First-principles data

At the RPBE//r2SCAN+rVV10 level, the reaction AsH3(g) + Cl* → AsH2* + HCl(g) (exchange with a surface group; the two bonds swap partners) at a surface Ge atom on Ge(111):Cl (lateral cell area of 1.25 nm²) (remark: not checked against measurements) shows an activation barrier (from the adsorbed state) of 2.39 eV, a transition-state energy (relative to the separated reactants) of 2.45 eV, a reverse barrier (from the adsorbed products) of 2.34 eV and an overall barrier (largest rise from any state to a later one, desorption included) of 2.45 eV.

According to HSE06-D3(BJ)//r2SCAN+rVV10 with a ωB97M-V cluster correction, the etch step (*O)3SiF + CF2(g) → (*O)2SiF-CF2-*O (CF2 inserting into the Si-O back bond) on (101)-oriented α-cristobalite SiO2 with 4.9 single surface silanol groups per square nanometer (1.63 nm² slab model) (remark: r2SCAN+rVV10 missed its lab check on barriers) has an activation barrier (from the adsorbed state) of 1.02 eV, a transition-state energy (relative to the separated reactants) of 0.61 eV and a reverse barrier of 1.15 eV.

At the r2SCAN+rVV10 level, the reaction Si2H6(g) → SiH3* + SiH3* (dissociative adsorption) at two top atoms that surface each other across a trough (bare Si and bare Si) on H-covered Si(110) surface, apart from the reacting sites (lateral cell area of 1.25 nm²) (remark: this method missed its lab check on barriers; a barrierless path may exist) shows an activation barrier (from the adsorbed state) of 0.48 eV, a transition-state energy (relative to the separated reactants) of 0.22 eV, a reverse barrier of 2.59 eV and an overall barrier (largest rise from any state to a later one) of 0.48 eV.

According to rev-vdW-DF2//r2SCAN+rVV10, the reaction GeH2* → GeH* + H* (decomposition of an adsorbed fragment; the group's H moves to a surface Ge atom that is bonded to its site) bridging neighbouring atoms of two dimers in one row (Ge and Ge) on otherwise adsorbate-free Si(001)-(2×1) capped by one monolayer of Ge (lateral cell area of 2.36 nm²) (remark: r2SCAN+rVV10 missed its lab check on barriers; a lower path may exist; the reference surface relaxed to a lower form) has an activation barrier of 0.95 eV and a reverse barrier of 0.97 eV.

At the r2SCAN+rVV10 level, the etch step COF2(g) → COF (on 1 Al and 1 N) + F (on 1 Al) (COF2 breaking its C-F bond) on clean AlN(10-10) surface (0.93 nm² slab model) (remark: not checked against measurements; no saddle was found) shows an activation barrier (from the start of the path) of 0.00 eV.

According to ωB97M-V//r2SCAN+rVV10, the reaction MoCl4* + H2 → MoHCl3* + HCl on amorphous HfO2 substrate with 6.7 OH sites per square nanometer bearing the surface-bound MoCl4 and Cl fragments of a dissociated MoCl5 molecule (slab cell with a surface area of 1.19 nm²) (remark: not checked against measurements; one patch of a glass that a learned potential made) has an activation barrier (from the adsorbed state) of 1.33 eV, a transition-state energy (relative to the separated reactants) of 1.27 eV, a reaction energy (from the separated reactants to the adsorbed products) of 0.90 eV, a reaction energy (from the separated reactants to the separated products) of 1.25 eV, a reaction energy (from the separated reactants to the separated products, with the surface annealed) of 0.98 eV and a desorption energy of the gaseous product of 0.35 eV.

At the HSE06-D3(BJ)//r2SCAN+rVV10 level, the reaction GeH4 → GeH3* + H* (with the H going to the surface's O) on amorphous Al2O3 with 7.2×10¹⁴ OH/cm² (slab cell with a surface area of 1.11 nm²) (remark: r2SCAN+rVV10 missed its lab check on barriers; includes a surface proton's move; one patch of a glass that a learned potential made; the slab has a lower form) shows an activation barrier (from the adsorbed state) of 1.59 eV.

At the RPBE//r2SCAN+rVV10 level, the reaction AsH2C(CH3)3(g) + CH3* → AsHC(CH3)3* + CH4(g) (exchange with a surface group; the molecule's H atom bonds to the surface group's C atom, and the rest of the molecule stays on the surface) at a surface In atom on otherwise clean mixed-dimer InP(001)-(2×4) surface (H on an adjacent P, 2.77 nm² surface cell) (remark: not checked against measurements; a higher saddle may lie on the way; the barrier may be largely the molecule's release from another site) shows an activation barrier (from the adsorbed state) of 1.73 eV, a transition-state energy (relative to the separated reactants) of 1.80 eV, a reverse barrier (from the adsorbed products) of 2.22 eV and an overall barrier (largest rise from any state to a later one, desorption included) of 1.80 eV.

According to rev-vdW-DF2//r2SCAN+rVV10, the reaction N-H* + Ti(OiPr)4 → N-Ti(OiPr)3* + iPrOH (first ligand exchange) on β-Si3N4 (0001) surface with NH2 and NH densities of 6.0 and 6.0 nm⁻², respectively (lateral cell area of 1.50 nm²) (remark: r2SCAN+rVV10 missed its lab check on barriers) has an activation barrier (from the adsorbed state) of 0.75 eV, a transition-state energy (relative to the separated reactants) of -0.07 eV, a reverse barrier (from the adsorbed products) of 0.23 eV and an overall barrier (largest rise from any state to a later one, desorption included) of 0.94 eV.

According to r2SCAN+rVV10, the reaction Hf(NMe2)4 → Hf(NMe2)3* + NMe2* (dissociative adsorption) on 0.5 ML O/W(110) in the (2×1) phase with O in threefold hollows (lateral cell area of 1.13 nm²) (remark: this method missed its lab check on barriers; a higher saddle may lie on the way; a lower path may exist; crowded by its periodic images; the saddle covers only a later part of the step) has an activation barrier (from the start of the path) of 0.03 eV, a transition-state energy (relative to the separated reactants) of -3.02 eV, a reverse barrier of 0.26 eV and an overall barrier (largest rise from any state to a later one) of 0.03 eV.

According to r2SCAN on r2SCAN+rVV10 geometries, the reaction Zr-O + H2 → Zr-H + H-O of one molecule with one Zr-O bond in a-ZrO2 (at the bond site of the lowest-energy saddle point identified) (remark: barely checked against measurements; a learned potential made the glass; probably about 0.2 eV too low, to judge by coupled cluster on molecules; the search is unsure in glasses with a metal; the attacked bond doesn't fully break; a higher saddle may lie on the way) has an activation barrier (from the molecule's lowest state beside the bond) of 0.38 eV.

At the optB88-vdW//r2SCAN+rVV10 level, the reaction MoCl5 → MoCl4* + Cl* at a full inhibitor layer of aniline (bound by aniline + OH* → C6H6N* + H2O; 3.9 per nm²), less one molecule per cell, on amorphous Ta2O5 with 4.7×10¹⁴ OH/cm² (slab cell with a surface area of 1.27 nm²) (remark: not checked against measurements; an unconfirmed saddle; one patch of a glass that a learned potential made; the adsorbed precursor is ionized, so this holds only at about one per cell; the slab has a lower form) shows an activation barrier (from the adsorbed state) of 0.71 eV.